formula; symmetry; system; method; result
Ag2HgSiSe2S2; C2; -; r²SCAN+rVV10; calculated Kane energy EP of the lowest direct interband transition 1.22 eV
GaCu2Y3; P-3m1, #164; -; r2SCAN meta-GGA; "mass per unit volume 5.95 g/cm3; energy above the convex hull of competing phases 42 meV atom⁻¹; E_coh per atom 4.21 eV atom⁻¹; DOS at the Fermi level 0.54 per eV per atom"
In3Ca4Ge4; C2/m, #12; -; r²SCAN+rVV10; net magnetization 0.00 μ_B/atom
HfCuRbTe3; Pnma, #62; -; HSE06 hybrid DFT; calculated band gap 0.59 eV
PtPbSe; Pca21, #29; -; vdW-DF3-opt2; atomic volume 22.3 Å^3/atom
wurtsalt ZrZnN2; P3m1, #156; temperature: 300; Boltzmann equation in the hybrid HSE06; "average κL at room temperature (HSE06, BTE) 9.25 W m⁻¹ K⁻¹; phonon thermal conductivity κph in the direction where it is lowest, from the Boltzmann equation with HSE06 at room temperature 8.90 W m⁻¹ K⁻¹; lattice thermal conductivity anisotropy ratio κ_max/κ_min at room temperature (BTE, HSE06) 1.06; HSE06 mean relative line width of the phonon modes at room temperature from the Peierls-Boltzmann equation 2.99 %; off-diagonal share of the lattice thermal conductivity at room temperature in an HSE06 BTE calculation 2.48 %"
K4ZnP2; R-3m; -; HSE06+D3; calculated band gap 1.78 eV
Ba3CaGa3; P63/mmc; (21-30) surface; r2SCAN meta-GGA; E_vac − EF 2.45 eV
W2As3; C2/m, #12; -; r2SCAN meta-GGA; incompressibility 144 GPa
Ni2Co3Y; P6/mmm, #191; -; r²SCAN+DMFT at 600 K with a fixed double counting; relative change in ρ at one-tenth of the assumed scattering rate 49 %
ilmenite-type SnCaO3; -; -; HSE06+D3; net magnetization 0.00 μ_B/atom
AgRhBa2; P63/mmc, #194; -; vdW-DF3-opt2; "mass per unit volume 5.43 g/cm3; energy above the convex hull of competing phases 83 meV atom⁻¹; DOS at the Fermi level 0.27 per eV per atom"